amorphous InGaZnO4 (cooled at 270 K/ps), O atom (bonded to 1 Ga and 2 Zn at 1.81 to 1.99 Å), defect-free, quenched sample 1; HSE06 on r²SCAN geometries (remark: such values missed their lab check; a learned potential made the glass); C_Q(¹⁷O): 5.14 MHz
amorphous indium gallium zinc oxide with an atomic ratio of In:Ga:Zn = 2:1:1, O atom (bonded to 1 In, 1 Ga and 2 Zn at 1.91 to 2.16 Å), no defects, quench #3; LAK on r²SCAN geometries (remark: such values missed their lab check; a learned potential made the glass); C_Q(¹⁷O): -2.87 MHz